amorphous-phase InGaZnO4, O atom (of a hydroxyl; neighbours Ga at 1.92 Å (which has 5 O), Ga at 2.06 Å (5 O); H at 0.979 Å; 0.98 Å from the defect) at interstitial H (charge -1; as a hydroxyl; nearest metals Ga at 2.4 Å, Ga at 2.6 Å, Zn at 2.9 Å, In at 2.9 Å and Zn at 3.0 Å)
functional: r2SCAN
remark: not checked against measurements; a learned potential made the glass; it may ionize in a larger cell; metals trap two of the electrons, and in HSE06 such forms are almost never as stable as charge +1; includes a lasting rearrangement of the glass; without the cell's charged background, about 0.2 eV higher per unit of positive charge; with the core hole its sign may differ
initial-state O 1s binding-energy shift (relative to its element's mean in the defect-free film): 1.08 eV
initial-state O 1s binding-energy shift (relative to the same atom without the defect): 0.66 eV

amorphous SiO2 with 4.1 OH/nm², reaction O-[C4H12NSi]* + RuCp2 → O-Ru(C5H5)* + [C4H12NSi]C5H5 (RuCp2 = bis(cyclopentadienyl)ruthenium) at a full inhibitor layer of bis(dimethylamino)dimethylsilane (bound by SiMe2(NMe2)2 + H* → SiC4H12N* + C2H7N; 2.1 per nm²), 1.45 nm² surface unit cell, gas-phase pressure of 10 Pa
functional: transition-state theory on optB88-vdW//r²SCAN+rVV10
remark: not checked against measurements; a higher saddle may lie on the way; from a constrained structure, not a true saddle; one patch of a glass that a learned potential made; the slab has a lower form; with estimated vibrations
log10 of the rate constant of the reaction from the adsorbed state in s⁻¹ (250 °C): -28.0